Computed values

Task: estimate the r2SCAN meta-GGA result for Hg2CuTi-type GaCoMn2 (remark: doubtful: the run may have ended in a false, metastable or unconverged electronic or spin state).
Answer: mean density of states in a window of roughly ±0.2 eV centred on E_F 0.252 states/eV per atom, mean Fermi velocity ⟨v_F⟩ 6.705 10⁵ m/s, spin polarisation near the Fermi level 67.99 % and largest local magnetic moment (spin contribution) 3.675 μB